Formula & Case & Functional & Remark & Result \\
\hline
bare β-Si3N4(0001) & surface Si atom (bonded to 3 N, and to N of the adsorbate; 0.3 Å below the adsorbate-free surface's top heavy atom; one of 2 alike) beside intact adsorbed SiMe2(NMe2)2, coverage 0.67 per nm² & r²SCAN ΔSCF on r²SCAN+rVV10 geometries & its lab check passed, but had no case like this; the surface is metastable, as it has a lower form; at best metastable, as a reacted form is lower & Si 2p3/2 BE (vs. E$_{vac}$ of the adsorbate-free surface, one-point calibration to experiment) 106.89 eV; Si 2p3/2 relative binding energy (substrate line set to zero) 0.08 eV; initial-state term of ΔE$_B$(Si 2p3/2) relative to the substrate line 0.13 eV; final-state contribution to the Si 2p3/2 core-level shift relative to the substrate peak -0.05 eV \\
bare silicon (111) in the adatom and rest-atom (2×2) reconstruction & surface Si atom (bonded to 4 Si, and to O of the adsorbate; 0.2 Å above the adsorbate-free surface's top heavy atom) beside intact adsorbed acetylacetone (enol), coverage 0.65 per nm² & r²SCAN ΔSCF on r²SCAN+rVV10 geometries & the real surface's full reconstruction is left out; at best metastable, as a reacted form is lower & Si 2p3/2 BE (vs. E$_{vac}$ of the adsorbate-free surface, one-point calibration to experiment) 105.05 eV; Si 2p3/2 relative binding energy (substrate line set to zero) 0.97 eV; initial-state term of ΔE$_B$(Si 2p3/2) relative to the substrate line 0.97 eV; final-state contribution to the Si 2p3/2 core-level shift relative to the substrate peak 0.00 eV \\
amorphous SiO2 with 4.1 F per nm² & surface Si atom (bonded to 4 O, and to O of the adsorbate; 1.3 Å below the adsorbate-free surface's top heavy atom) beside intact adsorbed Hf(OMe)4, coverage 0.69 per nm² & r²SCAN ΔSCF on r²SCAN+rVV10 geometries & its lab check passed, but had no case like this; one small patch, and a learned potential made the glass; the surface is metastable, as it has a lower form; at best metastable, as a reacted form is lower & Si 2p3/2 BE (vs. E$_{vac}$ of the adsorbate-free surface, one-point calibration to experiment) 109.52 eV; Si 2p3/2 relative binding energy (substrate line set to zero) 0.01 eV; initial-state term of ΔE$_B$(Si 2p3/2) relative to the substrate line 0.25 eV; final-state contribution to the Si 2p3/2 core-level shift relative to the substrate peak -0.24 eV \\
TiSi$_2$(001) (Strukturbericht C54, clean surface) & surface Si atom (bonded to 2 Si and 3 Ti, and to C of the adsorbate; 0.1 Å below the adsorbate-free surface's top heavy atom; one of 2 alike) beside intact adsorbed CF2, coverage 0.64 per nm² & RPBE ΔSCF on r²SCAN+rVV10 geometries & its lab check passed, but had no case like this; the thin slab distorts; the surface is metastable, as it has a lower form; at best metastable, as a reacted form is lower & Si 2p3/2 core-level binding energy (CLBE, Fermi-level reference, aligned to one measured peak) 99.33 eV; Si 2p3/2 relative binding energy (substrate line set to zero) 0.26 eV \\